Mg2NiAu in Fm-3m by revTPSS => computed band gap 0.00 eV
orthorhombic Ag2ZnSiS2Se2 in Fmm2 by BEEF-vdW => computed band gap 0.47 eV
β-NiMn, uniaxial ε_[001] = +4.5%, ε⊥ = 0 by HSE => computed band gap 0.00 eV [experiment: unstrained NiMn (L1_0, P4/mmm): band gap 0 eV (a metal, no gap)]
tetragonal Ti5Ru4Al in P4/mmm by r²SCAN => computed band gap 0.00 eV
monoclinic K2PBr5 in C2 by HSE => computed band gap 2.90 eV
FrAg3S2 in C2/m by DD-PBE0 => computed band gap 3.41 eV
AuCd-type MoIr, -1% (001) biaxial strain by HSE => computed band gap 0.00 eV [experiment: unstrained MoIr (Pmma): band gap 0 eV (a metal, no gap)]
orthorhombic Cu2HgGeS2Te2 in Fmm2, in the Cu2HgSnS2Te2 lattice by LAK (remark: doubtful: so small a gap may close between the k-points) => computed band gap 0.02 eV